At the DFT-LDA level, BaPdLiGa in R3m shows a density of states within about 0.2 eV of the Fermi level of 0.739 states/eV per atom and a mean Fermi velocity of 3.254 10⁵ m/s.
At the DD-RSH-CAM+SOC level, IrSbP in P21/c (+3% biaxial strain in the (001) plane) shows a theoretical smallest direct gap of 0.971 eV.
At the HSE06 hybrid DFT level, Ca$_3$NBi in P6$_3$/mmc shows a lowest optical phonon at the zone centre (negative if imaginary) of 49.68 cm⁻¹.
At the HSE06 hybrid DFT level, SbSO in I4/mmm (+1% uniaxial strain parallel to [110]) (remark: without LO-TO splitting) shows a highest zone-center phonon frequency of 540 cm-1.